DFT results

[DFT (LDA)] SrIr2GaSn (space group P4/nmm), neutral V_Ir defect (4-fold site), 30-atom cell: average DOS within approximately ±0.4 eV of the Fermi level = 0.502 states/eV per atom
[DFT (PBEsol)] Ti6Mo3WRh2 (space group I4mm): average DOS within approximately ±0.4 eV of the Fermi level = 0.977 states/eV per atom, mixing energy relative to Ti3Mo2Rh and Ti3W2Rh in the P4/mmm structure = 1.062 meV per atom